Computed values

Within r2SCAN, at 0 K, by one route, Al3BC3 in P63cm is found to have a spontaneous polarization of 3.9 μC cm⁻².
CsF7Sb2 in C2, monoclinic was studied in r2SCAN, at 0 K, by one route, where its spontaneous polarization equals 22.3 μC cm⁻².
HoBi2O4I in P4/mmm was studied in r2SCAN, at 0 K, by one route, where its spontaneous polarization equals 0.0 μC cm⁻².
Within r2SCAN+rVV10, at 0 K, by one route, K2(HTeO3)2·H2O in P21 is found to have a spontaneous polarization of 48.3 μC cm⁻².
KNdGeS4 in P21 was studied in r2SCAN, at 0 K, by one route, where its spontaneous polarization equals 9.3 μC cm⁻².
Within r2SCAN+rVV10, at 0 K, by one route, NaLi2NbSe4 in C2 is found to have a spontaneous polarization of 28.9 μC cm⁻².
Within r2SCAN, at 0 K, by one route, lithium yttrium fluoride in P4/nbm, tetragonal is found to have a spontaneous polarization of 0.0 μC cm⁻².
Within r2SCAN+U, at 0 K, by one route, AlO4W in C2/m, monoclinic is found to have a spontaneous polarization of 0.0 μC cm⁻².
AsH3MnO6 in P6_3, hexagonal was studied in r2SCAN+rVV10, at 0 K, by one route, where its spontaneous polarization equals 44.7 μC cm⁻².
CaSn2F6 in Cmc21 was studied in r2SCAN+rVV10, at 0 K, by one route, where its spontaneous polarization equals 19.1 μC cm⁻².
Br3ClCuLi3 in P3m1, trigonal was studied in r2SCAN, at 0 K, by one route, where its spontaneous polarization equals 27.3 μC cm⁻².
ethanedioic acid in P2_1/c, monoclinic was studied in r2SCAN+D4, at 0 K, by one route, where its spontaneous polarization equals 0.0 μC cm⁻².
rhombohedral sodium niobium oxide in R3c, rhombohedral was studied in r2SCAN+rVV10, at 0 K, by one route, where its spontaneous polarization equals 55.2 μC cm⁻². Experiment gives NaNbO3 (phase not stated) a spontaneous polarisation of 12 μC/cm² (73 K).
Within vdW-DF-cx, at 0 K, by one route, O4Pb2Ti in Imm2, orthorhombic is found to have a spontaneous polarization of 62.2 μC cm⁻².
Within r2SCAN+rVV10, at 0 K, by one route, barium tin tetrafluoride in P4/nmm, tetragonal is found to have a spontaneous polarization of 0.0 μC cm⁻².
Within r2SCAN, at 0 K, by one route, CsAs2F7 in C2 is found to have a spontaneous polarization of 31.2 μC cm⁻².
K2SeTe2Ti in Cmc2_1, orthorhombic was studied in r2SCAN+rVV10, at 0 K, by one route, where its spontaneous polarization equals 9.0 μC cm⁻².
NbICl4 in I4 was studied in r2SCAN+rVV10, at 0 K, by one route, where its spontaneous polarization equals 31.9 μC cm⁻².
AlKO4Ti in I-4, tetragonal was studied in r2SCAN, at 0 K, by one route, where its spontaneous polarization equals 0.0 μC cm⁻².
Co3CrH4O8 in R3m, rhombohedral was studied in r2SCAN+rVV10, at 0 K, by one route, where its spontaneous polarization equals 27.9 μC cm⁻².
Ag2IInS2 in Cmc2_1, orthorhombic was studied in r2SCAN+rVV10, at 0 K, by one route, where its spontaneous polarization equals 42.1 μC cm⁻².
Within r2SCAN, at 0 K, by one route, HKO3Te in P2_1, monoclinic is found to have a spontaneous polarization of 48.5 μC cm⁻².
Within r2SCAN+rVV10, at 0 K, by one route, Cr3GaH4O8 in R3m, rhombohedral is found to have a spontaneous polarization of 33.5 μC cm⁻².
K2Pb(OH)6 in R-3 was studied in r2SCAN+rVV10, at 0 K, by one route, where its spontaneous polarization equals 0.0 μC cm⁻².